{"formula": "Ta5NbSi2", "sg": "P-4m2", "xc": "r²SCAN", "crystal density [g cm⁻³]": 13.20, "mean NN distance [Å]": 2.610, "length of lattice vector a [Å]": 5.120, "c-axis length [Å]": 5.057, "mean interatomic distance between niobium and its 14 nearest neighbouring atoms [Å]": 2.968, "mean interatomic distance between tantalum and its 14 nearest neighbouring atoms [Å]": 2.962}
{"formula": "HfTaCoNi", "sg": "Amm2, No. 38", "xc": "r²SCAN", "crystal density [g cm⁻³]": 13.26, "mean NN distance [Å]": 2.571, "length of lattice vector a [Å]": 3.961, "b [Å]": 3.102, "c-axis length [Å]": 9.728, "mean Ta-site bond distance (CN = 7) [Å]": 2.605}
{"formula": "CdMg4S2Te3", "sg": "Cm, No. 8", "xc": "r²SCAN", "crystal density [g cm⁻³]": 3.727, "mean NN distance [Å]": 2.564, "length of lattice vector a [Å]": 14.51, "b [Å]": 4.373, "c-axis length [Å]": 10.67, "β (conventional cell) [°]": 120.2}
{"formula": "Li4BaP2", "sg": "R-3m", "xc": "r²SCAN", "crystal density [g cm⁻³]": 2.817, "mean NN distance [Å]": 2.648, "length of lattice vector a [Å]": 4.346, "c-axis length [Å]": 24.54, "mean P-site bond distance (CN = 7) [Å]": 2.625}
{"formula": "V2WIn", "sg": "P4/mmm, No. 123", "xc": "PBEsol", "crystal density [g cm⁻³]": 10.74, "mean NN distance [Å]": 2.669, "length of lattice vector a [Å]": 3.179, "c-axis length [Å]": 6.127, "mean V-site bond distance (CN = 9) [Å]": 2.719}
{"formula": "CsAuC2", "sg": "P4/mmm", "xc": "HSE06", "crystal density [g cm⁻³]": 4.815, "mean NN distance [Å]": 1.984, "length of lattice vector a [Å]": 4.841, "c-axis length [Å]": 5.208, "mean Cs-site bond distance (CN = 8) [Å]": 3.478}
{"formula": "CuAl7", "sg": "Fm-3m", "xc": "r²SCAN", "crystal density [g cm⁻³]": 3.431, "mean NN distance [Å]": 2.785, "length of lattice vector a [Å]": 7.876, "mean Cu-site bond distance (CN = 12) [Å]": 2.785}
{"formula": "Ni4InSb", "sg": "C2/m, No. 12", "xc": "r²SCAN", "crystal density [g cm⁻³]": 9.574, "mean NN distance [Å]": 2.612, "length of lattice vector a [Å]": 4.551, "b [Å]": 7.903, "c-axis length [Å]": 4.546, "β (conventional cell) [°]": 90.42}